DFT results

| compound | symmetry | case | method | remark | ΔH_f [eV/atom] | experiment |
|---|---|---|---|---|---|---|
| ordered Cd₀.₂₅Zn₀.₇₅S₀.₇₅Se₀.₂₅ | Pmm2 | - | PET-OMAD-S (machine-learned potential) | - | -0.73 | - |
| TiSeS | P-4m2 | - | SevenNet-l3i5 (machine-learned potential) | - | -1.19 | - |
| PbSnS₂ | P4/mmm | - | BEEF-vdW | - | -0.56 | - |
| Fe₁₂GaGe₃ | Imm2 | FM | SOGGA | doubtful: it includes the strain energy of another functional's geometry | -0.17 | - |
| BaHfSe₃ | I4/mcm | - | PBEsol | - | -1.64 | - |
| ordered In₁.₅Ga₀.₅NAs | Cm | - | r2SCAN | - | -0.16 | - |
| C₁₂H₁₀S₂ | P2₁/c | - | rVV10 | - | 0.07 | - |
| In₂AlGa₃Se₆ | P-1 | P-1 site ordering, fraction of unlike pairs = 40% | r2SCAN+D3(BJ) | doubtful: it includes the strain energy of another functional's geometry | -0.66 | - |
| BaIn6Si2 | P4/mmm | - | LDA | - | -0.13 | - |
| SiF₂O₃S₂ | P3₁21 | - | SevenNet-0 (machine-learned potential) | doubtful: it includes the strain energy of another functional's geometry | -1.32 | - |
| Fe3Cd | Pm-3n | - | r2SCAN | - | 0.36 | - |
| BaHfAs₂ | P6₃/mmc | - | r2SCAN | - | -1.29 | - |
| Sr₂HfSbO₆ | P2₁/c | - | SCAN | doubtful: it includes the strain energy of another functional's geometry | -2.93 | - |
| PdTe | Fm-3m | - | r2SCAN | - | -0.29 | PdTe (P63/mmc): formation enthalpy -39 kJ/mol (298 K) |
| Co₂Ge | Pnma | FM | HSE06 | doubtful: it includes the strain energy of another functional's geometry | -0.01 | - |
| Pd₂AgSn | Pmmm | - | PET-MAD-S 1.6 (machine-learned potential) | - | -0.30 | - |